{"compound": "CuC10N4H4S4Cl2", "space_group": "#2", "method": "r2SCAN+rVV10 shifted to the HSE06 gap", "calculated E_onset − Eg [eV]": 0.04, "photon energy at which the direct absorption coefficient reaches 10 μm⁻¹ [eV]": 2.79, "direct contribution to the absorption coefficient at 589 nm [per μm]": 0.00, "ideal solar conversion efficiency of a 0.5 micron thick PV cell without phonon-assisted absorption [%]": 16.6}
{"compound": "YMgGa2", "space_group": "#123", "method": "r²SCAN", "main component Vzz of the EFG tensor at Y [×10²¹ V/m²]": -2.48, "EFG asymmetry parameter η at the Y site": 0.00, "main component Vzz of the EFG tensor at Mg [×10²¹ V/m²]": 0.54, "EFG asymmetry parameter η at the Mg site": 0.00, "Mg quadrupolar coupling magnitude [MHz]": 2.58, "position of the highest-frequency peak in the magnesium NQR spectrum [MHz]": 0.775}